Simulation summary

Q: What does r2SCAN meta-GGA give for a (001) film of Sr2CuO4 (about 12 Å thick (on the ordered crystal's own axes)) (remark: doubtful)?
A: The DOS within ~0.2 eV of E_F is 0.395 states/eV per atom.

Q: What does r2SCAN meta-GGA give for a (10-10)-oriented surface of HfReSi (No. 189) (6.0 Å film)?
A: The E_vac − E_F is 4.25 eV.

Task: estimate the HSE06 hybrid DFT result for a (11-20)-oriented surface of CdZn2SeTe2 (No. 156) (6.4 Å film).
Answer: ionization potential 5.91 eV

Q: What does DFT (PBEsol) give for TaWMo (Cmmm)?
A: The DOS within ~0.4 eV of E_F is 0.493 states/eV per atom and the formation energy referenced to the Fmmm phases of W2Mo and Ta2Mo is -68.85 meV atom⁻¹.

Q: What does DFT (PBEsol) give for the (10-10) surface of Mg5In (P-62m) (14.4 Å film) (remark: doubtful)?
A: The DOS within ~0.2 eV of E_F is 0.484 states/eV per atom.

Q: What does SCAN give for a neutral native Hf interstitial in HfTiZr2O8 (No. 121) (24-atom cell, from the pure elements) (remark: doubtful: it includes the strain energy of another functional's geometry)?
A: The E_f is 2.72 eV.

Q: What does PET-OMAD-S (machine-learned potential) give for chalcopyrite ZnSnP2 (No. 122)?
A: The cell volume per atom is 22.3 Å3/atom.

Task: estimate the DFT (PBEsol) result for a (001) film of Pd (about 10 Å thick, with Au for the outermost Pd).
Answer: DOS within ~0.2 eV of E_F 1.263 states/eV per atom

Task: estimate the DFT-LDA result for a sheet of Pt3S2Se4 (No. 12) (2 layers).
Answer: computed minimum direct band gap 0.422 eV

Q: What does PET-OMat-S (machine-learned potential) give for a neutral Ni antisite on the Pt site in IrPtNi2Si4 (No. 6) (32-atom cell, from the pure elements)?
A: The E_f is 0.45 eV.

Q: What does r2SCAN meta-GGA give for a (11-20)-oriented surface of B2AlAsSb2 (No. 156) (5.7 Å film) (remark: doubtful: it includes the strain energy of another functional's geometry)?
A: The surface energy γ is 1.03 J/m².

Task: estimate the DFT (PBE) result for GeSi7 (No. 6).
Answer: computed largest gap near E_F 0.310 eV and computed E_LUMO − E_HOMO 0.310 eV

Task: estimate the MACE-MPA-0 (machine-learned potential) result for SnGeSi4O12 (C2).
Answer: S-wave velocity of the polycrystalline material 3.168 km/s and Debye temperature from elastic constants 427.6 K

Task: estimate the DFT-LDA result for HfTaSi2 (R-3m).
Answer: DOS within ~0.4 eV of E_F 0.488 states/eV per atom

Task: estimate the MACE-MPA-0 (machine-learned potential) result for a (11-20)-oriented surface of Ga2PBi (No. 160) (6.3 Å film).
Answer: surface energy γ 0.35 J/m²

Task: estimate the DFT (PBEsol) result for HfNbC2 (No. 187).
Answer: DOS within ~0.2 eV of E_F 0.509 states/eV per atom and mean magnitude of the group velocity on the Fermi surface 4.351 10⁵ m/s